Task: estimate the r2SCAN+rVV10 result for RbSrI2Br (space group P4/mmm).
Answer: average volume per atom 47.6 Å³/atom